Simulation summary

NiPtCuAl3 (Pmm2) (at 7.5 GPa) was studied in hybrid DFT (HSE06), where its theoretical E_gap equals 0.0 eV.
Within DFT (PBEsol), Fe5B2Si (#140) (at 3 GPa) is found to have a volume change of -1.353 %.
Within HISS, TiCu3 (Pm-3m) is found to have a N(E) within ~0.2 eV of E_F of 0.486 states/eV per atom, a spin polarisation near the Fermi level of 30.68 % and a largest local spin magnetic moment μ_spin of 1.634 μB.
UN2O4Br4 (P-1) was studied in DD-r2SCANH, where its theoretical E_gap equals 3.0 eV.
Within RS-DDH, C24H18NPS (#2) (at 1 GPa) is found to have a theoretical minimum direct energy gap of 4.742 eV.
Na4UO5 (#87) was studied in DFT (PBEsol), where its wavenumber of the lowest-lying optical phonon at the Brillouin zone centre (negative if imaginary) equals 107.5 cm-1, its mean clamped-ion dielectric constant equals 3.524, its mean long-wavelength refractive index equals 1.877 and its extraordinary minus ordinary refractive index equals 0.107.
Within DFT (r2SCAN), PbHgTe2 (C2/m) is found to have a cell volume per atom of 32 Å3/atom.
LiTaSe2 (P63/mmc) (on the lattice of LiTaS2) was studied in DFT (r2SCAN), where its wavenumber of the lowest-lying optical phonon at the Brillouin zone centre (negative if imaginary) equals 55.95 cm-1.